Computed values

We ran PBEsol+DMFT on a (100)-oriented surface of La4RuIr in Cmmm (4.7-Å-thick slab) and found that its largest lasting moment of a d shell in the paramagnet is 0.239 μB, its largest instantaneous moment of a d shell is 1.460 μB and its mass enhancement of the quasiparticles is 1.090.
When a (11-20)-oriented surface of ScPdSi in P-6m2 (6.3-Å-thick slab) is calculated with PBEsol (remark: doubtful: the cells may differ in a second way, such as a distortion that only some of them made, so their differences needn't come from the stated change), the surface energy is 1.82 J/m².
We ran rVV10 on Hg at the In position (HgIn) (next to 1 In and 3 Se) in In2GaSe3 in C2/m (1/12 substitution) and found that its substitution energy is 1.24 eV.
We ran vdW-DF2 on Ca4Pt3Ag in R-3m (remark: doubtful: it includes the strain energy of another functional's geometry) and found that its formation energy is -1.04 eV per atom.
When Pb at the Ga position (PbGa) in Ga4NPAs2 in I-42m (1/16 substitution) is calculated with HSE06, the theoretical widest gap near the Fermi level is 0.462 eV and the theoretical gap between filled and empty levels is 0.000 eV.
We ran PET-MAD-S 1.6 (machine-learned potential) on a neutral S-site vacancy (VS) in ordered ZnS0.25Te0.75 in P1 (relative to the pure elements, supercell of 32 atoms) and found that its formation energy is 3.79 eV.
When a (110)-oriented surface of Hf2CuGe in P21/m (9.0-Å-thick slab) is calculated with PBEsol, the surface energy is 2.33 J/m².
We ran r²SCAN+SOC on a (010)-oriented surface of AgCu5 in Cmmm (10.9-Å-thick slab) (remark: doubtful: it includes the strain energy of another functional's geometry) and found that its surface energy is 1.79 J/m².
When ordered Hf0.6Zr0.4S0.2Se1.8 in P3m1 is calculated with DD-r²SCANH, the theoretical widest gap near the Fermi level is 1.140 eV and the theoretical gap between filled and empty levels is 1.140 eV.
We ran PET-MAD-S 1.6 (machine-learned potential) on a (001)-oriented surface of ScNbB3 in Cmcm (7.8-Å-thick slab) and found that its surface energy is 3.39 J/m².
When a (100)-oriented surface of In5GaP6 in C2 (18.5-Å-thick slab) is calculated with HSE06, the surface energy is 0.69 J/m².
When TiAuAl in F-43m is calculated with TASK, the theoretical widest gap near the Fermi level is 1.020 eV and the theoretical gap between filled and empty levels is 1.020 eV.
We ran HSE06 on the (010) surface of Y2Hf2N3 in C2/m (5.0 Å film) (remark: doubtful: it includes the strain energy of another functional's geometry) and found that its surface energy is 2.00 J/m².
We ran r²SCAN on the (100) surface of Ba2SrAg in Pnma (8.5 Å film) and found that its surface energy is 0.43 J/m².
We ran r²SCAN+D3(BJ) on a 2D form of ZrVSnSe6 in Cm (layer number N = 1) and found that its net magnetic moment is 0.13 μB per atom.
We ran PBEsol on BaMgGe in P213 and found that its Poisson's ratio (Hill average) is 0.287, its longitudinal speed of sound in a polycrystal is 3.472 km/s, its transverse speed of sound in a polycrystal is 1.896 km/s and its elastic Debye temperature is 200.4 K.